Computed values

* a-HfO2 (6.7 OH/nm²), reaction O-H* + CoCp2 → O-Co(C5H5)* + CpH (CoCp2 = bis(cyclopentadienyl)cobalt), simulation cell cross-section 1.19 nm²: rev-vdW-DF2//r2SCAN+rVV10 (remark: r2SCAN+rVV10 missed its lab check on barriers; a spin crossing wasn't calculated; one patch of a glass that a learned potential made) activation barrier (from the adsorbed state) 1.47 eV, transition-state energy (relative to the separated reactants) 0.58 eV
* a-SiO2 (4.1 OH/nm²), reaction O-H* + Ir(MeCp)(chd) → O-Ir(chd)* + MeCpH (Ir(MeCp)(chd) = (1,3-cyclohexadiene)(methylcyclopentadienyl)iridium), at a gas pressure of 10 Pa, in a 1.45 nm² simulation cell: transition-state theory on ωB97M-V//r2SCAN+rVV10 (remark: not checked against measurements; one patch of a glass that a learned potential made; the slab has a lower form) Arrhenius activation energy of desorption of the gaseous product (250 °C) 1.31 eV, log10 of the rate constant of desorption of the gaseous product in s⁻¹ (250 °C) 6.1
* clean TiN (100) facet, reaction [C6H6N]* + Ru(acac)2(CO)2 → [C6H6N]Ru(acac)2(CO)* + CO (Ru(acac)2(CO)2 = bis(acetylacetonato)dicarbonylruthenium) at a full inhibitor layer of aniline (bound by aniline → C6H6N* + ½ H2; 4.5 per nm²), less one molecule per cell,, simulation cell cross-section 1.78 nm²: rev-vdW-DF2//r2SCAN+rVV10 (remark: not checked against measurements) transition-state energy (relative to the separated reactants) 2.30 eV, activation barrier (from the adsorbed state) 2.94 eV, reaction energy (from the separated reactants to the adsorbed products) 1.71 eV, reaction energy (from the separated reactants to the separated products) 1.73 eV
* amorphous RuO2 film on Ru(0001) bearing 3.8 OH/nm² (model of the native oxide on Ru), reaction Ru(tmm)(CO)3 → Ru(tmm)(CO)2* + CO (Ru(tmm)(CO)3 = tricarbonyl(trimethylenemethane)ruthenium) at a full inhibitor layer of acetylacetone (enol) (bound by Hacac + OH* → C5H7O2* + H2O; 2.5 per nm²), at a gas pressure of 10 Pa, in a 1.57 nm² simulation cell: transition-state theory on optB88-vdW//r2SCAN+rVV10 (remark: not checked against measurements; from a constrained structure, not a true saddle; its electronic state is in doubt; one patch of a glass that a learned potential made; the constraint may raise the top; the true top may be higher; with estimated vibrations) log10 of the net rate per site in s⁻¹, ignoring competing reactions (150 °C) -7.7, log10 of the net rate per site in s⁻¹, ignoring competing reactions (250 °C) -6.3, log10 of the net rate per site in s⁻¹, ignoring competing reactions (350 °C) -5.4
* bare W(110) slab, (cyclopentadienyl)tris(dimethylamido)hafnium adsorbed on a full inhibitor layer of 1-octanethiol (bound by OctSH → C8H17S* + ½ H2; 6.1 per nm²), at a gas pressure of 10 Pa, in a 1.48 nm² simulation cell: transition-state theory on r2SCAN+rVV10 (remark: not checked against measurements; with estimated vibrations) log10 of the equilibrium fractional coverage by the intact molecule, ignoring reactions (250 °C) -11.3
* bare Ru(0001), reaction [C6H12BO2]* + Ru(EtCp)2 → EtCp* + [C6H12BO2]Ru(EtCp)* (Ru(EtCp)2 = bis(ethylcyclopentadienyl)ruthenium) at a full inhibitor layer of pinacolborane (bound by HBpin → BC6H12O2* + ½ H2; 2.5 per nm²), 1.57 nm² cell: rev-vdW-DF2//r2SCAN+rVV10 (remark: not checked against measurements; from a constrained structure, not a true saddle) transition-state energy (relative to the separated reactants) 5.98 eV, activation barrier (from the adsorbed state) 6.53 eV
* bare Cu(100) slab, (cyclopentadienyl)tris(dimethylamido)hafnium adsorbed, at a gas pressure of 10 Pa, in a 1.01 nm² simulation cell: transition-state theory on rev-vdW-DF2//r2SCAN+rVV10 (remark: this method missed its lab check on desorption; crowded by its periodic images; the adsorbed molecule has a nearly broken bond) log10 of the equilibrium fractional coverage by the intact molecule, ignoring reactions (250 °C) -3.9
* OH-covered wurtzite CoO(0001) (5.7 bridging OH/nm²) as a model for the native oxide on Co, reaction C4H9S* → C4H8 + SH* at a full inhibitor layer of butanethiol (bound by BuSH + OH* → C4H9S* + H2O; 5.7 per nm²), simulation cell cross-section 1.40 nm²: r2SCAN+rVV10 (remark: this method missed its lab check on layers' densities and losses; a structure isn't fully relaxed) reaction energy (to the adsorbed products) 0.96 eV, reaction energy (to the separated products) 1.23 eV, desorption energy of the gaseous product 0.27 eV
* amorphous Al2O3 with 7.2 OH per nm², reaction O-H* + AsH3 → O-AsH2* + H2 (with that O pulled off the surface in the product's settled form, so that the unit has no bond to the surface), 1.11 nm² cell, gas at 10 Pa: transition-state theory on optB88-vdW//r2SCAN+rVV10 (remark: r2SCAN+rVV10 missed its lab check on sticking probabilities; a lower path may exist; a product has no bond to the surface, and might desorb; includes a surface proton's move; one patch of a glass that a learned potential made; the slab has a lower form) log10 of the reverse rate constant in s⁻¹ (250 °C) -1.0
* a-MoO3 with 4.1 OH/nm² (Mo native oxide model), reaction O-[C6H11]* + Ru(EtCp)2 → O-Ru(EtCp)* + [C6H11]EtCp (Ru(EtCp)2 = bis(ethylcyclopentadienyl)ruthenium) at a full inhibitor layer of 3-hexyne (bound by hexyne + H* → C6H11*; 2.7 per nm²), less one molecule per cell,, at a gas pressure of 10 Pa, in a 1.46 nm² simulation cell: transition-state theory on r2SCAN+rVV10 (remark: not checked against measurements; one patch of a glass that a learned potential made; with estimated vibrations) log10 of the net rate per site in s⁻¹, ignoring competing reactions (150 °C) -34.6, log10 of the net rate per site in s⁻¹, ignoring competing reactions (250 °C) -28.2, log10 of the net rate per site in s⁻¹, ignoring competing reactions (350 °C) -23.8
* silicon (100) surface, 2×1 dimer reconstruction, with one hydrogen atom on each dimer atom, reaction Si-H* + SnCl4 → Si-SnCl3* + HCl, simulation cell cross-section 1.18 nm²: HSE06-D3(BJ)//r2SCAN+rVV10 (remark: r2SCAN+rVV10 missed its lab check on barriers; an approximate top, which may be no true saddle) activation barrier (from the adsorbed state) 1.19 eV, transition-state energy (relative to the separated reactants) 0.62 eV
* bare Mo(110) slab, reaction Ru(cymene)(chd) → Ru(cymene)* + chd* (Ru(cymene)(chd) = (1,3-cyclohexadiene)(p-cymene)ruthenium), simulation cell cross-section 1.12 nm²: rev-vdW-DF2//r2SCAN+rVV10 (remark: not checked against measurements) reaction energy (from the separated reactants to the adsorbed products, with the surface annealed) -4.13 eV
* bare Co(0001) slab, MoCl5 adsorbed on a full inhibitor layer of butanethiol (bound by BuSH → C4H9S* + ½ H2; 6.1 per nm²), simulation cell cross-section 1.47 nm²: optB88-vdW//r2SCAN+rVV10 (remark: not checked against measurements; the adsorbed precursor is ionized, so this holds only at about one per cell) molecular adsorption energy (negative if bound) -1.20 eV
* clean (111) face of CoSi2 exposing a Si-Co-Si triple layer, reaction [C6H5N]H* + HfCl4 → [C6H5N]HfCl3* + HCl at a full inhibitor layer of aniline (bound by aniline → C6H6N* + H*; 3.6 per nm²), at a gas pressure of 10 Pa, in a 1.10 nm² simulation cell: transition-state theory on r2SCAN+rVV10 (remark: not checked against measurements; from a constrained structure, not a true saddle; other bonds change too; the true top may be higher; with estimated vibrations) log10 of the net rate per site in s⁻¹, ignoring competing reactions (150 °C) -14.5, log10 of the net rate per site in s⁻¹, ignoring competing reactions (250 °C) -11.7, log10 of the net rate per site in s⁻¹, ignoring competing reactions (350 °C) -9.8
* amorphous TiO2 surface of 4.1 OH/nm² carrying the O-MoOCl3* product of the MoOCl4 step O-H* + MoOCl4 → O-MoOCl3* + HCl, H2 adsorbed, simulation cell cross-section 1.46 nm²: transition-state theory on optB88-vdW//r2SCAN+rVV10 (remark: not checked against measurements; one patch of a glass that a learned potential made) log10 of the rate constant of molecular desorption in s⁻¹ (150 °C) 12.6, log10 of the rate constant of molecular desorption in s⁻¹ (250 °C) 12.6, log10 of the rate constant of molecular desorption in s⁻¹ (350 °C) 12.5, log10 of the rate constant of molecular desorption in s⁻¹ (450 °C) 12.5
* bare Pt(111) slab, reaction [C4H7O]* + Hf(NMe2)4 → NMe2* + [C4H7O]Hf(NMe2)3* (Hf(NMe2)4 = tetrakis(dimethylamido)hafnium) at a full inhibitor layer of butanal (bound by butanal → C4H7O* + ½ H2; 5.4 per nm²), less one molecule per cell,, simulation cell cross-section 1.67 nm²: optB88-vdW//r2SCAN+rVV10 (remark: not checked against measurements; from a constrained structure, not a true saddle; the reference layer relaxed to a lower form) transition-state energy (relative to the separated reactants) 0.76 eV, activation barrier (from the adsorbed state) 1.69 eV
* amorphous Ta2O5 surface of 4.7 OH/nm² carrying the O-MoOF3* product of the MoOF4 step O-H* + MoOF4 → O-MoOF3* + HF, reaction MoOF3* + H2 → MoHF3(OH)*, simulation cell cross-section 1.27 nm²: r2SCAN+rVV10 (remark: one patch of a glass that a learned potential made; the precursor's own reaction is doubtful; the slab has a lower form) H-O distance at the transition state (a bond that the reaction forms) 1.24 Å, Mo-H distance at the transition state (a bond that the reaction forms) 1.85 Å, H-H distance at the transition state (a bond that the reaction breaks) 1.03 Å, lower bound on the transition state's imaginary frequency 1657 cm-1
* amorphous Si3N4, surface groups: 4.3 NH2/nm² + 4.3 NH/nm², reaction N-[C6H12BO2]* + Ru(EtCp)2 → N-Ru(EtCp)* + [C6H12BO2]EtCp (Ru(EtCp)2 = bis(ethylcyclopentadienyl)ruthenium) at a full inhibitor layer of pinacolborane (bound by HBpin + H* → BC6H12O2* + H2; 1.7 per nm²), less one molecule per cell,, at a gas pressure of 10 Pa, in a 1.16 nm² simulation cell: transition-state theory on ωB97M-V//r2SCAN+rVV10 (remark: not checked against measurements; from a constrained structure, not a true saddle; its edge-sharing tetrahedra may be unusually reactive; one patch of a glass that a learned potential made; the slab has a lower form; with estimated vibrations) log10 of the rate constant of the reaction from the adsorbed state in s⁻¹ (250 °C) -49.3
* amorphous Si2N2O with 1.7 NH2, 3.4 OH and 3.4 NH per nm², reaction N-H* + MoCl5 → N-MoCl4* + HCl, 1.18 nm² cell, gas at 10 Pa: transition-state theory on HSE06-D3(BJ)//r2SCAN+rVV10 (remark: r2SCAN+rVV10 missed its lab check on sticking probabilities; includes a surface proton's move; its edge-sharing tetrahedra may be unusually reactive; one patch of a glass that a learned potential made; the slab has a lower form; with estimated vibrations) Arrhenius activation energy of the reaction from the adsorbed state (250 °C) 0.92 eV, log10 of the rate constant of the reaction from the adsorbed state in s⁻¹ (250 °C) 4.0
* bare Ir(111) slab, reaction MoO2Cl2 → MoO2Cl* + Cl* at a full inhibitor layer of butanethiol (bound by BuSH → C4H9S* + ½ H2; 5.7 per nm²), less one molecule per cell,, at a gas pressure of 10 Pa, in a 1.59 nm² simulation cell: transition-state theory on optB88-vdW//r2SCAN+rVV10 (remark: not checked against measurements; from a constrained structure, not a true saddle; the top may be a constrained point on the way into the layer; with estimated vibrations) log10 of the reverse rate constant in s⁻¹ (400 °C) 4.4
* clean TiSi2(001) with the C54 structure, H2O adsorbed on a full inhibitor layer of aniline (bound by aniline → C6H6N* + H*; 4.5 per nm²), simulation cell cross-section 1.57 nm²: optB88-vdW//r2SCAN+rVV10 (remark: r2SCAN+rVV10 missed its lab check on layers' densities and losses; the slab has a lower form) molecular adsorption energy (negative if bound) -0.80 eV
* hydroxylated hexagonal La2O3(0001), with 10.0 OH per nm², tetrakis(dimethylamido)hafnium adsorbed on a full inhibitor layer of butanethiol (bound by BuSH + OH* → C4H9S* + H2O; 5.8 per nm²), less one molecule per cell,, 1.20 nm² cell, gas at 10 Pa: transition-state theory on ωB97M-V//r2SCAN+rVV10 (remark: not checked against measurements; the slab has a lower form; the surface has many forms, and lower ones may exist; with estimated vibrations) log10 of the equilibrium fractional coverage by the intact molecule, ignoring reactions (250 °C) -7.6